Simulation summary

At the PET-OMat-S (machine-learned potential) level, L10 FeNi in P4/mmm ((001) plane strained biaxially by +1%) shows an energy relative to the unstrained structure of 1.377 meV per atom and a ⟨σ∥⟩ (tension positive) of 1.949 GPa.
According to DFT (PBEsol), MgCdZn4O6 in P3m1 (+1.5% uniaxial strain along [1-100], other dimensions held) has an energy relative to the unstrained structure of 1.483 meV per atom and an applied uniaxial stress (σ > 0 for tension) of 2.638 GPa.
At the MACE-MPA-0 (machine-learned potential) level, a freestanding sheet of Ga₆Te₃Se₂S (ε_biax = +2% in plane) shows an energy relative to the unstrained structure of 4.881 meV per atom and an avg. in-plane σ2D (tension > 0) of 0.978 N/m.
At the MACE-MPA-0 (machine-learned potential) level, V₃Al₂N in P4₁32 (+3% biaxial strain parallel to (001), zero out-of-plane strain) shows an energy relative to the unstrained structure of 31.89 meV per atom and a ⟨σ∥⟩ (tension positive) of 13.01 GPa.
At the PET-OMAD-S (machine-learned potential) level, Lu₂CoRu₅B₄ in Cmmm ((010) plane strained biaxially by +2%) shows an energy relative to the unstrained structure of 9.798 meV per atom and a ⟨σ∥⟩ (tension positive) of 6.316 GPa.
At the DFT (PBE) level, Ti₃Pt₂NiGe₃ in I4̄m2 (+3.6% biaxial strain parallel to (001), zero out-of-plane strain) shows an energy relative to the unstrained structure of 37.41 meV per atom and a ⟨σ∥⟩ (tension positive) of 9.652 GPa.
According to PET-OMAD-S (machine-learned potential), HgZnSSe in R3m (-3.6% uniaxial strain along [0001], other dimensions held) has an energy relative to the unstrained structure of 11.14 meV per atom and an applied uniaxial stress (σ > 0 for tension) of -4.255 GPa.
According to PET-MAD-S 1.6 (machine-learned potential), SnSi₃O₈ in Pmm2 (under uniaxial strain of +2% in the [001] direction, other dimensions fixed) has an energy relative to the unstrained structure of 6.643 meV per atom and an applied uniaxial stress (σ > 0 for tension) of 11.81 GPa.